isolated neutral Be–Ag atom pair, energetically lowest electronic state obtained
functional: scalar-relativistic r2SCAN
energy of the next electron configuration found above the lowest (0.8 Å apart): 0.37 eV
energy of the next electron configuration found above the lowest (0.9 Å apart): 0.62 eV
energy of the next electron configuration found above the lowest (1 Å apart): 0.74 eV
energy of the next electron configuration found above the lowest (1.1 Å apart): 0.83 eV
energy of the next electron configuration found above the lowest (1.2 Å apart): 0.90 eV
energy of the next electron configuration found above the lowest (1.3 Å apart): 0.97 eV

gas-phase dissociation TaF5(SMe2) → TaF4(SMe2) + F
functional: ωB97M-V//ωB97X-D3(BJ)
remark: not checked against measurements
bond dissociation energy at 0 K: 6.18 eV

hydroxylated monoclinic ZrO2(-111), with 4.5 bridging OH per nm², carrying the product of Mo(CO)6 → Mo(CO)5* + CO, reaction Mo(CO)5* + H2 → Mo(CO)5(H2) (which leaves the surface), 1.33 nm² surface unit cell, gas-phase pressure of 10 Pa
functional: transition-state theory on HSE06-D3(BJ)//r2SCAN+rVV10
remark: not checked against measurements
Arrhenius activation energy of the reaction from the adsorbed state (250 °C): 1.04 eV
log10 of the rate constant of the reaction from the adsorbed state in s⁻¹ (250 °C): 2.5
log10 of the reverse rate constant in s⁻¹ (250 °C): 10.3
Arrhenius activation energy of desorption of the gaseous product (250 °C): 0.71 eV
log10 of the rate constant of desorption of the gaseous product in s⁻¹ (250 °C): 11.3
log10 of the reaction probability per collision (250 °C): -10.5

RuAl [No. 221], relaxed (110)[001] shear, constant hydrostatic P = 4 GPa, stress and strain measured from the pressurized state
functional: r²SCAN
remark: run without spin, though a magnetic state lies lower at the highest stress
volume change (at 1.4% shear strain): 0.0 %
volume change (at 3.5% shear strain): 0.1 %
volume change (at 7% shear strain): 0.3 %
volume change (at 10.5% shear strain): 0.7 %
volume change (at 14% shear strain): 1.2 %
volume change (at 17.5% shear strain): 1.8 %

gas-phase oxidative addition Pt(CH3)2(cod) + HCl → PtH(CH3)2(cod)Cl, cod: 1,5-cyclooctadiene
functional: r2SCAN-D4//ωB97X-D3(BJ)
remark: the same calculation in ωB97M-V missed its lab check on activation energies
activation enthalpy at 298 K (from separated reactants, singlet path): 82.1 kJ/mol

gas-phase silylation reaction RhCl(CO)2 + SiHCl3 → Rh(SiCl3)(CO)2 + HCl
functional: r2SCAN-D4 on a saddle from the learned potential OrbMol-v2
remark: not checked against measurements; DFT didn't confirm this saddle
transition-state electronic energy relative to the separated reactants (singlet path): 117.9 kJ/mol

Mo2N [No. 141], Ni dopant on a Mo site
functional: r²SCAN
Bader charge of Ni: 0.28 e
magnetic moment of Ni: 0.0 μB
relaxation volume: -2.2 Å³
shortest Ni-N distance: 1.99 Å

gaseous WCl5(OH)⁺, doublet, cation of: pentachloro(hydroxo)tungsten
functional: ωB97X-D3(BJ)
zero-point energy: 0.563 eV
lowest harmonic wavenumber: 46 cm-1
highest harmonic wavenumber: 3819 cm-1